Q: What does r²SCAN give for Ti at the Σ9 (221)[1-10] symmetric tilt grain boundary in fcc Rh (one solute atom per 0.87 nm²) (remark: not checked against measurements; the host has moments that may be an artifact)?
A: The free-surface segregation energy from a substitutional site in bulk Rh (negative if bound) (solute at its most stable site on either fracture surface) is -0.44 eV.

Q: What does r²SCAN give for Al at the Rh/TiN coincidence phase boundary with (111) planes facing each other and N-terminated TiN (1 solute per 1.00 nm², 16:13 surface unit cell match, twist angle 13.9°, TiN strain -0.4% and -0.4%) (remark: not checked against measurements; an idealized interface, with no sites tried inside the TiN; the host has moments that may be an artifact)?
A: The free-surface segregation energy from a substitutional site in bulk Rh (negative if bound) (solute on the TiN fracture surface) is 0.00 eV.

Q: What does r²SCAN give for molybdenum at the coincidence-lattice interface of rhodium (111) with the oxygen-terminated (0001) face of α-quartz SiO₂ (1 solute per 0.81 nm², 13:4 surface unit cell match, twist angle 13.9°, SiO₂ strain -1.5% and -1.5%) (remark: not checked against measurements; an idealized interface, with no sites tried inside the SiO2; the host has moments that may be an artifact; the fracture surfaces are metastable; the bare oxygen-rich face may have a lower form)?
A: The free-surface segregation energy from a substitutional site in bulk Rh (negative if bound) (solute on the Rh fracture surface) is -0.11 eV.

Task: estimate the r²SCAN result for Ti at the coincidence interface of Rh(111) with Si-terminated 3C-SiC(111) (one solute atom per 0.75 nm², matched at 4:3 surface cells, rotated by 30°, SiC strained by 0.7% and 0.7%) (remark: not checked against measurements; an idealized interface, with no sites tried inside the SiC; the conductor would break within itself first; includes a transfer of charge that parted faces wouldn't have).
Answer: free-surface segregation energy from a substitutional site in bulk Rh (negative if bound) (solute on the SiC fracture surface) 2.36 eV

Task: estimate the r²SCAN result for Cl at the coincidence interface of Rh(111) with Ta-terminated WC-type TaN(0001) (one solute atom per 1.00 nm², matched at 16:13 surface cells, rotated by 13.9°, TaN strained by 1.5% and 1.5%) (remark: not checked against measurements; an idealized interface, with no sites tried inside the TaN; the host has moments that may be an artifact; the conductor would break within itself first).
Answer: free-surface segregation energy from a substitutional site in bulk Rh (negative if bound) (solute on the TaN fracture surface) -6.62 eV